Crystal; Case; Method; Remark; Log10 of the forward rate constant in s⁻¹ (200 °C); Log10 of the forward rate constant in s⁻¹ (300 °C); Log10 of the forward rate constant in s⁻¹ (400 °C)
reaction Ir(EtCp)(cod)* → Ir(cyclo[C(CH2CH2)CHCHCHCH])(cod)* + H* on Ir(100); cod: 1,5-cyclooctadiene; harmonic transition-state theory on RPBE//rev-vdW-DF2; the reactant is unbound in this method, so this means little; 5.3; 6.6; 7.5